First-principles data

At the DFT (PBE) level, Nb1 P1 [I4$_{1}$md, no. 109] shows a cell volume per atom of 16.0 Å³/atom. At the optB88-vdW level, PtSeTe [P3m1] (at 2 GPa) shows a cell volume per atom of 23.1 Å³/atom. At the revPBE level, La2IrCuSb4 [P-4m2] shows a cell volume per atom of 26.4 Å³/atom. According to PBE+D3(BJ), Br4 Ca1 Cd1 [P2/m, no. 10] (under uniaxial strain of -1.5% in the [001] direction) has a cell volume per atom of 30.2 Å³/atom. At the r2SCAN meta-GGA level, C1 Hf4 N3 [I4/mmm, no. 139] (8 GPa) shows a cell volume per atom of 11.4 Å³/atom. At the PET-MAD-S 1.6 (machine-learned potential) level, C4 Ti5 W3 [R3m, no. 160] (biaxial ε$_{∥}$ = -0.5%, (0001) plane) shows a cell volume per atom of 12.7 Å³/atom. According to DFT (PBE), Ge1 Pb1 Ru4 [P$\bar{6}$, no. 174] has a cell volume per atom of 16.3 Å³/atom. According to DFT (PBE), Co2 Sn1 Zn1 [P4/mmm, no. 123] (ferromagnetically ordered) has a cell volume per atom of 13.6 Å³/atom.